Computed values

Formula	Symmetry	System	Functional	Result
Co3FePdNi3	P4mm	-	DFT-HSE06	electronic density of states near the Fermi level (within about 0.2 eV) 0.392 states/eV per atom; spin polarisation near the Fermi level -48.88 %; largest atomic spin magnetic moment 3.259 μ_B
Ni₃S	C2/m, #12	at a pressure of 5 GPa	DFT-PBEsol	electronic density of states near the Fermi level (within about 0.2 eV) 0.913 states/eV per atom